Formula, Case, Method, Remark, Result
"single Rh adatom on TiN(111), with a full layer of O in the places of the next N, and H on one O in three", -, rev-vdW-DF2, "the same calculation in r2SCAN+rVV10 missed its lab check on barriers; a lower site may have been missed; the adatom is metastable, as it's lower once it enters or rearranges the surface; it may sink or react before it hops; it has partly or wholly broken a bond of the surface; an idealized termination", Ea for hopping along the fast-diffusion direction 0.994 eV
ZnGaInO4, "O knock-on, layered, Ga/Zn ordered, cell edges b < a < c, bound to 1 Ga and 3 In, 182 atoms in the cell, 0 K, PKA direction [-1 0.49 -0.37] (60° from the nearest bond direction), aimed 0.8 Å wide of the Zn atom 3.7 Å ahead, one 20.6 eV recoil trajectory", r2SCAN molecular dynamics, "may be off, as a trajectory didn't conserve energy well", distance between the recoiling atom and its original site 314.73 fs into the recoil 3.13 Å; distance between the recoiling atom and its original site 468.48 fs into the recoil 3.43 Å; distance between the recoiling atom and its original site 700.97 fs into the recoil 3.43 Å